TlNiAu2O6 (space group No. 15) was studied in r2SCAN+U, where its occupation n_5d per Au atom equals 8.7, its occupied Au 5d band center relative to the valence band maximum equals -4.20 eV, its occupation n_2p per O atom equals 4.9 and its occupied O 2p band center relative to the valence band maximum equals -3.49 eV.